InGaZnO₄ in the amorphous state, O atom (bonded to 1 In, 1 Ga and 2 Zn; 3.35 Å from the defect) at an O vacancy (charge +2; the missing O was bonded to 1 In and 2 Ga; nearest metals In at 2.1 Å, Ga at 2.6 Å, Ga at 2.7 Å, Ga at 2.8 Å and Zn at 3.0 Å) | DFT (r2SCAN) (remark: such values missed their lab check; a learned potential made the glass; includes a lasting rearrangement of the glass) | quadrupole coupling C_Q of ¹⁷O: -3.04 MHz | field-gradient asymmetry η: 0.20